First-principles data

[r²SCAN] Er2B2O5Cl2 in Pbam, No. 55: rms vibrational amplitude of O in the a direction at 298 K = 0.077 Å, b-axis RMS displacement of O at 298 K = 0.076 Å, root mean square atomic displacement (O, ∥ c, 298 K) = 0.157 Å, rms vibrational amplitude of Cl in the a direction at 298 K = 0.243 Å, b-axis RMS displacement of Cl at 298 K = 0.202 Å, root mean square atomic displacement (Cl, ∥ c, 298 K) = 0.106 Å
[r2SCAN+U] PdCoY2O6 in P2_1/c, No. 14: rms vibrational amplitude of Pd in the a direction at 298 K = 0.055 Å, b-axis RMS displacement of Pd at 298 K = 0.053 Å, root mean square atomic displacement (Pd, ∥ c, 298 K) = 0.055 Å, rms vibrational amplitude of O in the a direction at 298 K = 0.079 Å, b-axis RMS displacement of O at 298 K = 0.076 Å, root mean square atomic displacement (O, ∥ c, 298 K) = 0.082 Å
[r2SCAN+rVV10] C8H10CoN4O6S2 in P-1, No. 2: rms vibrational amplitude of Co in the a direction at 298 K = 0.135 Å, b-axis RMS displacement of Co at 298 K = 0.129 Å, root mean square atomic displacement (Co, ∥ c, 298 K) = 0.093 Å, rms vibrational amplitude of C in the a direction at 298 K = 0.118 Å, b-axis RMS displacement of C at 298 K = 0.112 Å, root mean square atomic displacement (C, ∥ c, 298 K) = 0.094 Å
[r²SCAN] Sr2ZnPtO6 in R-3: root mean square atomic displacement (O, ∥ c, 298 K) = 0.118 Å, rms displacement of O perpendicular to c at 298 K = 0.106 Å
[r²SCAN] AgKCO3 in Ibca, No. 73: rms vibrational amplitude of K in the a direction at 298 K = 0.119 Å, b-axis RMS displacement of K at 298 K = 0.136 Å, root mean square atomic displacement (K, ∥ c, 298 K) = 0.123 Å, rms vibrational amplitude of Ag in the a direction at 298 K = 0.147 Å, b-axis RMS displacement of Ag at 298 K = 0.117 Å, root mean square atomic displacement (Ag, ∥ c, 298 K) = 0.114 Å
[r2SCAN+U] Ni2CaO4 in P2/c, No. 13: rms vibrational amplitude of Ca in the a direction at 298 K = 0.087 Å, b-axis RMS displacement of Ca at 298 K = 0.084 Å, root mean square atomic displacement (Ca, ∥ c, 298 K) = 0.075 Å, rms vibrational amplitude of Ni in the a direction at 298 K = 0.060 Å, b-axis RMS displacement of Ni at 298 K = 0.055 Å, root mean square atomic displacement (Ni, ∥ c, 298 K) = 0.067 Å
[r²SCAN] WHoB4 in Pbam, No. 55: rms vibrational amplitude of Ho in the a direction at 298 K = 0.052 Å, b-axis RMS displacement of Ho at 298 K = 0.052 Å, root mean square atomic displacement (Ho, ∥ c, 298 K) = 0.050 Å, rms vibrational amplitude of W in the a direction at 298 K = 0.041 Å, b-axis RMS displacement of W at 298 K = 0.041 Å, root mean square atomic displacement (W, ∥ c, 298 K) = 0.041 Å
[r²SCAN] weberite-type NbGd3O7 in C222_1, No. 20: rms vibrational amplitude of Gd in the a direction at 298 K = 0.076 Å, b-axis RMS displacement of Gd at 298 K = 0.072 Å, root mean square atomic displacement (Gd, ∥ c, 298 K) = 0.067 Å, rms vibrational amplitude of Nb in the a direction at 298 K = 0.068 Å, b-axis RMS displacement of Nb at 298 K = 0.058 Å, root mean square atomic displacement (Nb, ∥ c, 298 K) = 0.065 Å